First-principles data

crystal; case; method; remark; mean initial-state chemical shift in O 1s binding energy with respect to the same sites in the defect-free host [eV]
amorphous-phase InGaZnO4; "12 O atoms (those within 4 Å of the defect) at an O vacancy (charge +2; the missing O was bonded to 1 In, 1 Ga and 1 Zn; nearest metals In at 2.2 Å, Ga at 2.4 Å, Zn at 2.7 Å, Zn at 2.8 Å and In at 3.2 Å)"; r2SCAN meta-GGA; "not checked against measurements; a learned potential made the glass; without the cell's charged background, about 0.2 eV higher per unit of positive charge"; 0.35